Calculations on a V_As× center (next to 4 In) in In₄GaB₂As₇ [Imm2] (28-atom cell, chemical potentials of the pure elements) with HSE06 (remark: doubtful: it includes the strain energy of another functional's geometry) yield a formation enthalpy of 2.07 eV.

With LDA, we obtain for an In_Ge center in Hf₅Ge₃ [P6₃/mcm] (substitution level 1/12) (remark: doubtful: it includes the strain energy of another functional's geometry) an energy of substitution of 1.70 eV.

With PET-OMat-S (machine-learned potential), we obtain for Ta3NbSe3S3 [Pm] a transverse acoustic velocity vT in polycrystalline form of 2.261 km s⁻¹ and a ΘD (elastic) of 278.7 K.

With LAK, we obtain for the TlCl (001) surface [Fm-3m] (9.5 Å slab) an electron affinity (EA) of 2.67 eV.

With PET-MAD-S 1.6 (machine-learned potential), we obtain for Al5NP4 [Imm2] a polycrystalline shear modulus in the Voigt-Reuss-Hill approximation of 58.52 GPa, a polycrystalline Young's modulus (Hill) of 145.5 GPa, a maximum phonon frequency at Γ (simulation cell) of 657.9 cm⁻¹, a Poisson's ratio (Hill) of 0.243, an empirically predicted hardness HV of 8.836 GPa and a longitudinal sound speed in the polycrystalline material of 8.301 km s⁻¹.

With r²SCAN+D3(BJ)-ATM, we obtain for a Br_Cl center (next to 1 V) in K₂VCl₃F [Immm] (substitution level 1/15) (remark: not the ground state; doubtful: it includes the strain energy of another functional's geometry) an energy of substitution of 0.39 eV.

With HSE06, we obtain for the CaTl₂Br₄ (100) surface [C2/m] (18.3 Å slab) an electron affinity (EA) of 2.48 eV.

Calculations on the Hf₃Rh₂CuGaAl₂ (010) surface [Amm2] (6.2 Å slab) with PBEsol yield an E_surf of 2.35 J/m2.

Calculations on YZn₂Al₂ [I4/mmm] with GAM yield a bulk elastic modulus of 90 GPa.

With r2SCAN, we obtain for the MgCoAs (110) surface [Pnma] (6.7 Å slab) (remark: doubtful) a total magnetic moment per atom of 0.25 Bohr magnetons per atom.

Calculations on the BaAu₂VSe₄ (001) surface [I222] (8.3 Å slab) with BEEF-vdW yield a total magnetic moment per atom of 0.12 Bohr magnetons per atom.

Calculations on a (100) thin film of RuAl₈ (around 13 Å thick, {110} surface in the parent cubic setting, substitutional Co on the outermost Al sites) with N12 yield a N(E) within ~0.2 eV of EF of 0.748 states/eV per atom, a DOS spin polarization near EF of -6.03 % and a max. atomic spin moment ms of 0.528 μB.

Calculations on a Ga_Al× center (next to 1 As and 3 P) in GaAl₃P₃As [Amm2] (32-atom cell, chemical potentials of the pure elements) with HSE06 (remark: doubtful: it includes the strain energy of another functional's geometry) yield a formation enthalpy of 0.42 eV.

Calculations on Ir substituting for Pt in BaPt2Zn4 [P42/mnm] (1 in 8) with r2SCAN yield a N(E) within ~0.4 eV of EF of 0.287 states/eV per atom.

With GAM, we obtain for the SrMg₂Zn₂In₂ (11-20) surface [R-3m] (6.9 Å slab) (remark: doubtful) a N(E) within ~0.2 eV of EF of 0.391 states/eV per atom.

Calculations on FePd₂Cu [I4/mmm] with PET-OMat-S (machine-learned potential) (remark: without LO-TO splitting) yield a highest-frequency Γ mode without LO–TO splitting of 222 cm⁻¹.